DFT results

Compound; Space group; System; Theory; Result
Zr5FeAl4; Cm; -; r2SCAN; "density 5.50 g/cm³; energy above competing phases 36 meV/atom; cohesive energy 5.19 eV/atom; states at Fermi level 0.57 per eV per atom"
GdYbTh2Si8; P6/mmm; -; r2SCAN; "density 7.22 g/cm³; cohesive energy 5.19 eV/atom; states at Fermi level 0.475 per eV per atom"
BeB2C2; Imm2; -; r2SCAN; "density 2.31 g/cm³; cohesive energy 6.39 eV/atom"
CsEuI3; Pnma; -; PBE; "density 4.36 g/cm³; energy above competing phases -11 meV/atom; cohesive energy 2.94 eV/atom"
Ca5Pd3Sb2; P2_1/m; spin polarisation off; r2SCAN+rVV10; "density 5.22 g/cm³; cohesive energy 3.82 eV/atom; states at Fermi level 0.33 per eV per atom"
Na2PdH2; I4/mmm; -; r2SCAN; "density 3.63 g/cm³; energy above competing phases -37 meV/atom; cohesive energy 2.51 eV/atom; states at Fermi level 0.07 per eV per atom"
La3Ni2N3; I4/mmm; -; PBE; "density 7.02 g/cm³; energy above competing phases -14 meV/atom; cohesive energy 5.74 eV/atom; states at Fermi level 0.45 per eV per atom"
Sr3Fe2O5; Immm; -; r2SCAN; "density 5.23 g/cm³; energy above competing phases 50 meV/atom; cohesive energy 5.29 eV/atom"